Calculated properties

Within r2SCAN+rVV10, a Ge_C center (next to 6 Ta) in TiTa3Al2C2 (space group P3m1) (1 of 8 replaced) is found to have a density of states within about 0.4 eV of the Fermi energy of 0.355 states/eV per atom.

A Pd_Rh center in Li4RhH4 (space group I4/m) (1 of 4 replaced) was studied in DFT-PBE, where its density of states within about 0.4 eV of the Fermi energy equals 0.127 states/eV per atom.

Within DFT (r2SCAN), Ta2V2C3N (space group Fmm2) is found to have a density of states within about 0.4 eV of the Fermi energy of 0.750 states/eV per atom and a mixing energy relative to TaVN2 and TaVC2 in the Pmm2 structure of 33.62 meV atom⁻¹.

Within optB88-vdW, a neutral V_Zr center (3-fold site) in Zr2S3Te (space group P3m1) (24-atom supercell) (remark: doubtful) is found to have a density of states within about 0.4 eV of the Fermi energy of 0.242 states/eV per atom.